First-principles data

Q: What does r2SCAN give for a dilute Rh solute in C40 tantalum disilicide?
A: The heat of solution of Rh on Si's site is 0.52 eV, the heat of solution of Rh on Si's site at saturation is 2.03 eV, the change of volume by one atom of Rh on Si's site is 4.3 Å³ and the binding energy of Rh on Si's site with a vacancy is 0.35 eV.

Task: estimate the HSE06+D3 result for Bi14 S8 Te13 in No. 146.
Answer: calculated band gap 0.52 eV